Computed values

Task: estimate the r2SCAN result for an O atom (bonded to 3 In; 3.15 Å from the defect) at an O vacancy holding two H (charge 0; as two H on metals; the missing O was bonded to 1 In and 3 Zn; nearest metals In at 2.0 Å, Zn at 2.1 Å, Zn at 2.1 Å, Zn at 2.3 Å and In at 3.3 Å) in amorphous In-Zn oxide (In:Zn = 1:3) (remark: such values missed their lab check; a learned potential made the glass).
Answer: ¹⁷O quadrupolar coupling constant C_Q 4.70 MHz and asymmetry parameter of the nuclear quadrupole interaction 0.73

Task: estimate the LAK on r2SCAN geometries result for an O atom (bonded to 3 Ga; 2.73 Å from the defect) at interstitial H (charge -1; as a hydroxyl; nearest metals Ga at 2.4 Å, Ga at 2.4 Å, Ga at 2.5 Å, In at 2.6 Å and Ga at 2.8 Å) in amorphous In-Ga-Zn oxide (In:Ga:Zn = 1:4:1) (remark: such values missed their lab check; a learned potential made the glass; metals trap two of the electrons, and in HSE06 such forms are almost never as stable as charge +1; includes a lasting rearrangement of the glass).
Answer: ¹⁷O quadrupolar coupling constant C_Q 4.55 MHz

Task: estimate the r2SCAN result for an O atom (bonded to 4 In; 3.52 Å from the defect) at an O vacancy holding one H (charge -1; as H on metal; the missing O was bonded to 4 In; nearest metals In at 1.8 Å, In at 1.9 Å, In at 2.1 Å, In at 2.8 Å and Ga at 3.7 Å) in amorphous 5:1:3 indium-gallium-zinc oxide (remark: such values missed their lab check; a learned potential made the glass; it may ionize in a larger cell; metals trap two of the electrons, and in HSE06 such forms are almost never as stable as charge +1).
Answer: ¹⁷O quadrupolar coupling constant C_Q -3.44 MHz and asymmetry parameter of the nuclear quadrupole interaction 0.75

Task: estimate the HSE06 on r2SCAN geometries result for an O atom (bonded to 1 In, 1 Ga and 2 Zn; 3.33 Å from the defect) at an O vacancy with one H 6.8 Å away (charge +1; as H on metal; the missing O was bonded to 2 In, 1 Ga and 1 Zn; the metals nearest to the vacant site are Zn at 1.9 Å, In at 1.9 Å, Ga at 2.3 Å, In at 2.5 Å and In at 3.4 Å) in amorphous 3:2:1 indium-gallium-zinc oxide (remark: such values missed their lab check; a learned potential made the glass; includes a lasting rearrangement of the glass).
Answer: ¹⁷O quadrupolar coupling constant C_Q 2.10 MHz